Compound	Space group	experiment	Method	Remark	Result
triclinic LiMnH4P4O14	P-1, no. 2	-	r²SCAN+U+rVV10	-	Néel point 0.87 K
tetragonal Ba3Rh2O7	I4/mmm, no. 139	-	r²SCAN	-	Néel point 151 K
MnNi2Ge3	Cmmm	-	r²SCAN	-	Néel point 732 K
MgHfCo2	Fm-3m	-	r²SCAN	-	Néel point 503 K; mean-field critical temperature 608 K; magnon bandwidth 784 meV; speed of the fastest magnons 260 km s⁻¹; lowest magnon propagation speed 200 km s⁻¹
tetragonal VNiRhPt	I-4m2, no. 119	-	r²SCAN	-	Néel point 142 K; mean-field critical temperature 159 K; asymptotic Curie temperature 106 K
tetragonal CoAgZn2	P4/mmm, no. 123	-	r²SCAN	With all its spins parallel, the crystal lies 89 meV per spin above this order in r2SCAN, which is far less than in the model. So its spins don't follow the model, and none of these values can be relied on	Néel point 350 K; lowest magnon propagation speed 35 km s⁻¹
monoclinic FeCrO4F	C2/c, no. 15	-	r²SCAN	-	Néel point 109 K; lowest magnon propagation speed 3.0 km s⁻¹
GeVSe4	P2/m	-	r²SCAN	-	Néel point 221 K; mean-field critical temperature 283 K; asymptotic Curie temperature 158 K; magnon bandwidth 181 meV; speed of the fastest magnons 55 km s⁻¹; lowest magnon propagation speed 17 km s⁻¹
orthorhombic iron(III) niobate	Pnc2, no. 30	FeNbO4 (monoclinic, P2/c): Néel temperature = 36.81 K (magnetisation), Curie-Weiss temperature = -122 K (fit above 60 K, minor α-Fe2O3 impurity, Curie-Weiss fit)	r²SCAN	-	Néel point 171 K; mean-field critical temperature 341 K; asymptotic Curie temperature -385 K; magnon bandwidth 38 meV; speed of the fastest magnons 16 km s⁻¹; lowest magnon propagation speed 2.0 km s⁻¹
tetragonal FeRhGa2	P4/mmm, no. 123	-	r²SCAN	With all its spins parallel, the crystal lies 61 meV per spin above this order in r2SCAN, which is far less than in the model. So its spins don't follow the model, and none of these values can be relied on	Néel point 364 K; mean-field critical temperature 474 K
tetragonal EuScGe	I4/mmm, no. 139	-	r²SCAN+U	-	Néel point 125 K; mean-field critical temperature 138 K; asymptotic Curie temperature -5.1 K; magnon bandwidth 12 meV; speed of the fastest magnons 5.0 km s⁻¹
TiCrAg	P4/nmm	-	r²SCAN	The state that began with all its spins parallel has lost its moments, and lies 211 meV per spin above this order in r2SCAN, which is far less than parallel spins do in the model. So its spins don't follow the model, and none of these values can be relied on	Néel point 1860 K; mean-field critical temperature 3130 K; asymptotic Curie temperature -1970 K; magnon bandwidth 1330 meV; speed of the fastest magnons 280 km s⁻¹; lowest magnon propagation speed 160 km s⁻¹